At the a fit to the RPA's screening (on r2SCAN's bands) level, TiS₂ (P-3m1) shows an inverse range of the dielectric screening of 1.28 Å⁻¹. At the r2SCAN+rVV10 level, CaGe2O3 (Pnma) shows a theoretical minimum vertical gap between the valence and conduction bands of 2.56 eV. At the r2SCAN, with independent particles level, LaIrIn₂ (Cmcm) shows a film extinction coefficient at 193 nm of 2.00 and a film n at 193 nm of 1.39. According to r2SCANh, SrCa3La2Sb2O12 (P1) (remark: without LO-TO splitting) has a highest phonon wavenumber at q = 0 (without LO–TO splitting) of 700 cm-1. At the HSE level, Bi2ScS4Br (Pnma) shows a theoretical minimum vertical gap between the valence and conduction bands of 2.35 eV. According to Meep, on r2SCAN, Nd₂Ni₂Ga (Immm) has a wire grid polariser extinction ratio (ER) at 193 nm of 14.5 dB and a TM transmittance of the wire grid at 193 nm of 27 %. At the GGA-PBEsol level, Ba₄Nb₂₅O₄₀(100) (P2/m) shows a surface formation energy of 1.01 J/m². At the r²SCAN level, YFe₈Al₄ (I4/mmm) shows a theoretical energy gap of 0.00 eV. According to r²SCAN, Sc₂Hf₂N₃ (C2/m) has an enthalpy of formation of -1.80 eV per atom. At the r2SCAN+D4 level, Li₂SiSe₃ (Cmc2₁) (remark: without LO-TO splitting) shows a highest phonon wavenumber at q = 0 (without LO–TO splitting) of 477 cm-1. At the r2SCAN+U level, Nd₃FeO₆ (Cmc2₁) (remark: without scattering by spins) shows a lattice thermal conductivity along the a axis at 300 K from the Boltzmann transport equation with r2SCAN+U of 4.07 W/(m·K), a κ_lat,b (300 K, BTE, r²SCAN+U) of 3.60 W/(m·K), a phonon thermal conductivity in the c direction at 300 K from the BTE with r2SCAN+U force constants of 5.51 W/(m·K), a lattice thermal conductivity along the most conductive direction at 300 K (BTE, r2SCAN+U) of 5.51 W/(m·K) and a r2SCAN+U BTE mean phonon thermal conductivity at 300 K neglecting phonon-isotope scattering of 4.42 W/(m·K). According to r²SCAN, ordered In₁.₅Al₀.₅O₃ (Ia-3) has a cell volume per atom of 11.9 Å³/atom.